Simulation summary

NiSi2 (space group Fm-3m)
functional: DFT (PBEsol)
electronic density of states near the Fermi level (within about 0.2 eV): 0.294 states/eV per atom
mean Fermi speed: 6.676 10⁵ m/s

ordered Si₀.₅Ge₀.₂₅Sn₀.₂₅ (space group Cm, no. 8), (010) face, film thickness 5.1 Å
functional: DFT (PBEsol)
electronic density of states near the Fermi level (within about 0.2 eV): 0.467 states/eV per atom

TaWN₂ (space group P3m1, no. 156), (11-20) face, film thickness 7.7 Å
functional: DFT (PBE)
electronic density of states near the Fermi level (within about 0.2 eV): 0.416 states/eV per atom

ordered WGe₀.₅Si₁.₅ (space group Amm2, no. 38)
functional: MS2
remark: doubtful
electronic density of states near the Fermi level (within about 0.2 eV): 0.123 states/eV per atom

ordered Hf₀.₅Zr₀.₅N (space group Pmmn, no. 59)
functional: DFT (r2SCAN)
electronic density of states near the Fermi level (within about 0.2 eV): 0.226 states/eV per atom

CoNiGeSi₃, (11-20)-oriented slab, about 8 Å thick, with platinum in place of the outermost cobalt
functional: DFT (r2SCAN)
electronic density of states near the Fermi level (within about 0.2 eV): 0.152 states/eV per atom

Pt2GeSi (space group Pmn21), (100) surface, 7.3 Å film
functional: DFT (PBEsol)
electronic density of states near the Fermi level (within about 0.2 eV): 0.409 states/eV per atom

PdIn₂ (space group I4/mmm, no. 139)
functional: DFT (PBEsol)
electronic density of states near the Fermi level (within about 0.2 eV): 0.235 states/eV per atom
mean Fermi speed: 11.39 10⁵ m/s

Ti2C (space group Fd-3m), (001) surface, 8.5 Å film
functional: DFT (PBEsol)
electronic density of states near the Fermi level (within about 0.2 eV): 0.609 states/eV per atom

ordered Ta₀.₅Nb₁.₅VC₃ (space group C2/m, no. 12), (100) face, film thickness 4.6 Å
functional: DFT (r2SCAN)
electronic density of states near the Fermi level (within about 0.2 eV): 0.626 states/eV per atom

Hf₂CN (space group R-3m, no. 166), (11-20) face, film thickness 6.4 Å
functional: DFT (r2SCAN)
electronic density of states near the Fermi level (within about 0.2 eV): 0.333 states/eV per atom

InSb₃Te₆ (space group Cm, no. 8)
functional: PBE+D3(BJ)
remark: doubtful
electronic density of states near the Fermi level (within about 0.2 eV): 0.100 states/eV per atom

In₃AsSb₂ (space group P-3m1, no. 164), (11-20) face, film thickness 6.2 Å
functional: DFT (PBEsol)
remark: doubtful
electronic density of states near the Fermi level (within about 0.2 eV): 0.705 states/eV per atom

CoAg (space group R-3m, no. 166), (11-20) face, film thickness 8.1 Å
functional: DFT (PBE)
electronic density of states near the Fermi level (within about 0.2 eV): 1.116 states/eV per atom
spin polarization near the Fermi level: -68.23 %
maximum local spin moment: 1.852 Bohr magnetons

fcc copper, (110) face, film thickness 6.3 Å
functional: DFT (PBE)
remark: doubtful
electronic density of states near the Fermi level (within about 0.2 eV): 0.277 states/eV per atom

Fe₅Ni (space group Cmmm, no. 65), (010) face, film thickness 6.0 Å
functional: DFT (PBE)
electronic density of states near the Fermi level (within about 0.2 eV): 1.194 states/eV per atom
spin polarization near the Fermi level: -67.70 %
maximum local spin moment: 2.753 Bohr magnetons

Heusler Co₂MnGa (space group Fm-3m, no. 225)
functional: DFT (PBEsol)
electronic density of states near the Fermi level (within about 0.2 eV): 0.546 states/eV per atom
mean Fermi speed: 2.048 10⁵ m/s
spin polarization near the Fermi level: 75.80 %
maximum local spin moment: 2.573 Bohr magnetons
expt.: ordered moment 3 μB (L21, for Mn)

TaNb₂CN₂ (space group Imm2, no. 44)
functional: DFT (PBEsol)
electronic density of states near the Fermi level (within about 0.2 eV): 0.365 states/eV per atom

rock-salt hafnium nitride, (001) face, film thickness 11.3 Å
functional: optB88-vdW
electronic density of states near the Fermi level (within about 0.2 eV): 0.318 states/eV per atom

Zr2Ag (space group I4/mmm), (001) surface, 12.1 Å film
functional: DFT (PBE)
electronic density of states near the Fermi level (within about 0.2 eV): 1.426 states/eV per atom

CoRu (space group R-3m, no. 166), (11-20) face, film thickness 5.2 Å
functional: DFT (PBEsol)
electronic density of states near the Fermi level (within about 0.2 eV): 1.512 states/eV per atom
spin polarization near the Fermi level: -4.12 %
maximum local spin moment: 1.517 Bohr magnetons

Li₂PdIn (space group F-43m, no. 216)
functional: PW91
electronic density of states near the Fermi level (within about 0.2 eV): 0.368 states/eV per atom
mean Fermi speed: 8.884 10⁵ m/s

LaCoAl4 (space group Pmma), (001) surface, 6.9 Å film
functional: DFT (LDA)
electronic density of states near the Fermi level (within about 0.2 eV): 0.889 states/eV per atom

Mn4Cu (space group R-3m), (10-11) surface, 6.4 Å film
functional: DFT (PBEsol)
remark: doubtful
electronic density of states near the Fermi level (within about 0.2 eV): 1.286 states/eV per atom

TiCoCuAl (space group P4mm, no. 99)
functional: DFT (PBEsol)
electronic density of states near the Fermi level (within about 0.2 eV): 0.701 states/eV per atom
mean Fermi speed: 3.024 10⁵ m/s

NbMnP (space group Pnma), (010) surface, 3.6 Å film
functional: DFT (r2SCAN)
electronic density of states near the Fermi level (within about 0.2 eV): 0.650 states/eV per atom
spin polarization near the Fermi level: -18.91 %
maximum local spin moment: 2.488 Bohr magnetons

gamma-TiCu (space group P4/nmm)
functional: rev-vdW-DF2
electronic density of states near the Fermi level (within about 0.2 eV): 0.616 states/eV per atom
mean Fermi speed: 3.887 10⁵ m/s

potassium, (110)-oriented slab, ~11 Å thick
functional: DFT (PBE)
electronic density of states near the Fermi level (within about 0.2 eV): 0.888 states/eV per atom

epsilon-Ag3Sn (space group Pmmn)
functional: r2SCAN+rVV10
electronic density of states near the Fermi level (within about 0.2 eV): 0.256 states/eV per atom

Fe₂Mn (space group I4/mmm, no. 139)
functional: DFT (r2SCAN)
electronic density of states near the Fermi level (within about 0.2 eV): 1.156 states/eV per atom
mean Fermi speed: 2.876 10⁵ m/s
spin polarization near the Fermi level: 7.24 %
maximum local spin moment: 2.647 Bohr magnetons

Ti₄O₅ (space group I4/m, no. 87), (100) face, film thickness 13.3 Å
functional: r2SCAN+D3(BJ)-ATM
electronic density of states near the Fermi level (within about 0.2 eV): 0.347 states/eV per atom

nickel hydride, (001)-oriented slab, about 11 Å thick, with cobalt in place of the outermost nickel
functional: DFT (PBEsol)
electronic density of states near the Fermi level (within about 0.2 eV): 0.727 states/eV per atom
spin polarization near the Fermi level: -55.19 %
maximum local spin moment: 1.347 Bohr magnetons